polar o-ZrO₂ with 6.25% of the cations replaced by Ga and 1.56% of the O sites left vacant as compensation, (111)-oriented film at +1% biaxial strain, single Zr₃₀Ga₂O₆₃ special quasirandom structure | PBEsol (remark: not checked against measurements) | mean static permittivity (at fixed strain) 29.1 | static permittivity normal to the film (at fixed strain) 30.3 | mean optical permittivity 5.43 | static permittivity along the long axis a (at fixed strain) 22.8 | static permittivity along b (at fixed strain) 30.2 | static permittivity along the polar axis c (at fixed strain) 34.3
polar orthorhombic (Pca21) ZrO2 with Ca on 3.12% of the cation sites, compensating vacancies on 1.56% of the O sites and uncompensated vacancies on 3.12% of the O sites, stress-free, one quasi-random Zr31CaO61 cell | r2SCAN (remark: not checked against measurements) | mean static permittivity (at fixed strain) 26.6 | mean optical permittivity 5.38 | static permittivity along the long axis a (at fixed strain) 22.0 | static permittivity along b (at fixed strain) 27.3 | static permittivity along the polar axis c (at fixed strain) 30.5
tetragonal (P42/nmc) Hf0.5Zr0.5O2 with Nb on 6.25% of the cation sites and N on 3.12% of the anion sites, stress-free, one quasi-random Hf15Zr15Nb2O62N2 cell | r2SCAN+rVV10 (remark: this method missed its lab check; functionals disagree widely) | mean static permittivity (at fixed strain) 59.2 | lowest principal static permittivity (at fixed strain) 18.3 | middle principal static permittivity (at fixed strain) 70.0 | highest principal static permittivity (at fixed strain) 89.4
monoclinic (P21/c) Hf0.5Zr0.5O2 with Al on 6.25% of the cation sites and compensating vacancies on 1.56% of the O sites, clamped to the polar phase's (001) plane at +1% biaxial strain, in its own lowest orientation, one quasi-random Hf15Zr15Al2O63 cell | r2SCAN (remark: not checked against measurements) | mean static permittivity (at fixed strain) 18.1 | static permittivity normal to the film (at fixed strain, with its long axis in the film's plane and its twofold axis in the film's plane) 20.9 | mean optical permittivity 4.58 | lowest principal static permittivity (at fixed strain) 15.3 | middle principal static permittivity (at fixed strain) 18.0 | highest principal static permittivity (at fixed strain) 21.1
polar orthorhombic (Pca21) ZrO2 with Ge on 3.12% of the cation sites and Ti on 3.12% of the cation sites, stress-free, one quasi-random Zr30GeTiO64 cell | PBEsol | mean static permittivity (at fixed strain) 28.8 | static permittivity along the long axis a (at fixed strain) 23.2 | static permittivity along b (at fixed strain) 31.8 | static permittivity along the polar axis c (at fixed strain) 31.4
yttrium and niobium co-doped tetragonal-phase ZrO₂ (P42/nmc), at 6.25% and 6.25% of cation sites, respectively, fully relaxed, single Zr₂₈Y₂Nb₂O₆₄ SQS | LDA (remark: the same calculation in r2SCAN+rVV10 missed its lab check) | mean static permittivity (at fixed strain) 37.8 | lowest principal static permittivity (at fixed strain) 24.5 | middle principal static permittivity (at fixed strain) 36.8 | highest principal static permittivity (at fixed strain) 52.2
indium and tantalum co-doped tetragonal-phase Hf₀.₅Zr₀.₅O₂ (P42/nmc), at 3.12% and 3.12% of cation sites, respectively, fully relaxed, single Hf₁₅Zr₁₅InTaO₆₄ SQS | r2SCAN+rVV10 (remark: this method missed its lab check; the cell is held, and may deform if free) | mean static permittivity (at fixed strain) 74.0 | lowest principal static permittivity (at fixed strain) 17.7 | middle principal static permittivity (at fixed strain) 95.6 | highest principal static permittivity (at fixed strain) 108.7
vacancy-compensated Ga-doped ZrO₂ (monoclinic, P21/c) with 12.5% Ga on cation sites and 3.12% vacancies on O sites, epitaxially strained to the (001) plane of the polar phase at -2% biaxial strain, in its own lowest-energy orientation, single Zr₂₈Ga₄O₆₂ SQS | LDA (remark: not checked against measurements) | mean static permittivity (at fixed strain) 18.8 | static permittivity normal to the film (at fixed strain, with its long axis along the film's normal and its twofold axis in the film's plane) 16.7 | mean optical permittivity 5.22 | lowest principal static permittivity (at fixed strain) 16.5 | middle principal static permittivity (at fixed strain) 19.3 | highest principal static permittivity (at fixed strain) 20.7
polar orthorhombic (Pca21) HfO2 with Si on 6.25% of the cation sites, (111) film at 0% biaxial strain, one quasi-random Hf30Si2O64 cell | LDA (remark: not checked against measurements) | mean static permittivity (at fixed strain) 23.5 | static permittivity normal to the film (at fixed strain) 24.7 | mean optical permittivity 5.06 | static permittivity along the long axis a (at fixed strain) 19.0 | static permittivity along b (at fixed strain) 26.3 | static permittivity along the polar axis c (at fixed strain) 25.1
a (111) superlattice of rock-salt SrO and BaO, 1 and 1 cation planes in turn, stress-free, space group R-3m, pseudocubic axes a ≤ b ≤ c, single domain at 0 K and fixed strain | r2SCAN+rVV10 with PBEsol's Born charges and ε∞ (remark: not checked against measurements) | mean static permittivity 28.0 | static permittivity normal to the layers 27.2 | static permittivity along a 28.0 | static permittivity along b 28.0 | static permittivity along c 28.0
monoclinic (P21/c) ZrO2 with uncompensated vacancies on 4.69% of the O sites, stress-free, Zr32O61 cell | r2SCAN+rVV10 (remark: not checked against measurements) | mean static permittivity (at fixed strain) 20.2 | mean optical permittivity 5.78 | lowest principal static permittivity (at fixed strain) 16.3 | middle principal static permittivity (at fixed strain) 21.3 | highest principal static permittivity (at fixed strain) 23.0
tetragonal (P42/nmc) ZrO2 with Ca on 6.25% of the cation sites and W on 6.25% of the cation sites, stress-free, one quasi-random Zr28Ca2W2O64 cell | LDA (remark: the same calculation in r2SCAN+rVV10 missed its lab check) | mean static permittivity (at fixed strain) 36.1 | lowest principal static permittivity (at fixed strain) 27.3 | middle principal static permittivity (at fixed strain) 35.8 | highest principal static permittivity (at fixed strain) 45.1
germanium-doped tetragonal-phase Hf₀.₅Zr₀.₅O₂ (P42/nmc), doping level 6.25% of cation sites, epitaxially strained to the (001) plane of the polar phase at -1% biaxial strain, in its own lowest-energy orientation, single Hf₁₅Zr₁₅Ge₂O₆₄ SQS | PBEsol (remark: the same calculation in r2SCAN+rVV10 missed its lab check) | mean static permittivity (at fixed strain) 45.7 | static permittivity normal to the film (at fixed strain, with its fourfold axis in the film's plane) 58.3 | lowest principal static permittivity (at fixed strain) 19.2 | middle principal static permittivity (at fixed strain) 57.8 | highest principal static permittivity (at fixed strain) 60.2
anatase modification of TiO₂, coherent (100) film at 0% biaxial strain, one I41/amd domain, with a, b, c as in ideal anatase, 0 K, strain held constant | LDA (remark: the same calculation in r2SCAN+rVV10 missed its lab check) | mean static permittivity 44.7 | static permittivity normal to the film 53.3 | static permittivity along a 53.3 | static permittivity along b 53.4 | static permittivity along c 27.4
Si-doped monoclinic HfO₂ (P21/c) with 6.25% of cation sites doped and uncompensated O vacancies on 3.12% of O sites, fully relaxed, single Hf₃₀Si₂O₆₂ SQS | r2SCAN (remark: not checked against measurements) | mean static permittivity (at fixed strain) 17.4 | mean optical permittivity 4.64 | lowest principal static permittivity (at fixed strain) 15.2 | middle principal static permittivity (at fixed strain) 17.5 | highest principal static permittivity (at fixed strain) 19.6
perovskite LaAlO3, (111) film at +2% biaxial strain, space group R-3c, pseudocubic axes a ≤ b ≤ c, single domain at 0 K and fixed strain | r2SCAN+rVV10 with PBEsol's Born charges and ε∞ (remark: not checked against measurements) | mean static permittivity 28.1 | static permittivity normal to the film 27.9 | static permittivity along a 28.0 | static permittivity along b 28.0 | static permittivity along c 28.1
vacancy-compensated Lu-doped ZrO₂ (monoclinic, P21/c) with 12.5% Lu on cation sites and 3.12% vacancies on O sites, fully relaxed, single Zr₂₈Lu₄O₆₂ SQS | PBEsol | mean static permittivity (at fixed strain) 19.6 | lowest principal static permittivity (at fixed strain) 16.7 | middle principal static permittivity (at fixed strain) 20.7 | highest principal static permittivity (at fixed strain) 21.5
polar o-phase of HfO₂ (Pca2₁), (001) film, +1% epitaxial strain | LDA (remark: not checked against measurements) | mean static permittivity (at fixed strain) 22.0 | static permittivity normal to the film (at fixed strain) 21.5 | mean optical permittivity 5.16 | static permittivity along the long axis a (at fixed strain) 19.7 | static permittivity along b (at fixed strain) 24.8 | static permittivity along the polar axis c (at fixed strain) 21.5
polar o-Hf₀.₇₅Zr₀.₂₅O₂ with 12.5% of the cations replaced by Al and 3.12% of the O sites left vacant as compensation, fully relaxed, single Hf₂₁Zr₇Al₄O₆₂ SQS | PBEsol | mean static permittivity (at fixed strain) 25.6 | static permittivity along the long axis a (at fixed strain) 20.3 | static permittivity along b (at fixed strain) 26.2 | static permittivity along the polar axis c (at fixed strain) 30.4
tetragonal (P42/nmc) Hf0.5Zr0.5O2 with La on 6.25% of the cation sites and compensating vacancies on 1.56% of the O sites, clamped to the polar phase's (111) plane at +1% biaxial strain, in its own lowest orientation, one quasi-random Hf15Zr15La2O63 cell | r2SCAN+rVV10 (remark: this method missed its lab check; the tetragonal cell is distorted, and is tetragonal only on average) | mean static permittivity (at fixed strain) 33.9 | static permittivity normal to the film (at fixed strain, with its fourfold axis at about 55° to the film's normal) 28.9 | lowest principal static permittivity (at fixed strain) 21.0 | middle principal static permittivity (at fixed strain) 35.0 | highest principal static permittivity (at fixed strain) 45.6
vacancy-compensated Nd-doped HfO₂ (monoclinic, P21/c) with 6.25% Nd on cation sites and 1.56% vacancies on O sites, fully relaxed, single Hf₃₀Nd₂O₆₃ SQS | PBEsol | mean static permittivity (at fixed strain) 18.6 | lowest principal static permittivity (at fixed strain) 15.4 | middle principal static permittivity (at fixed strain) 19.4 | highest principal static permittivity (at fixed strain) 21.0
rutile phase of TiO₂, (101) film clamped to the lattice of SnO2, space group Pc, the ideal rutile cell's axes, single domain at 0 K and fixed strain | r2SCAN+rVV10 with PBEsol's Born charges and ε∞ (remark: this method missed its lab check; the cell is polar, so this may be a frozen ferroelectric's response; undoped rutile TiO2 comes out much too soft) | mean static permittivity 94.3 | static permittivity normal to the film 182 | static permittivity along a 82.5 | static permittivity along b 54.8 | static permittivity along c 146
cerium-doped tetragonal-phase HfO₂ (P42/nmc), doping level 18.8% of cation sites, fully relaxed, single Hf₂₆Ce₆O₆₄ SQS | LDA (remark: the same calculation in r2SCAN+rVV10 missed its lab check; the tetragonal cell is distorted, and is tetragonal only on average) | mean static permittivity (at fixed strain) 29.3 | lowest principal static permittivity (at fixed strain) 25.9 | middle principal static permittivity (at fixed strain) 29.9 | highest principal static permittivity (at fixed strain) 32.2
t-ZrO₂ (P42/nmc), epitaxially strained to the (101) plane of the polar phase at +2% biaxial strain, in its own lowest-energy orientation | LDA (remark: the same calculation in r2SCAN+rVV10 missed its lab check) | mean static permittivity (at fixed strain) 42.7 | static permittivity normal to the film (at fixed strain, with its fourfold axis at about 45° to the film's normal) 34.0 | lowest principal static permittivity (at fixed strain) 19.1 | middle principal static permittivity (at fixed strain) 52.1 | highest principal static permittivity (at fixed strain) 56.9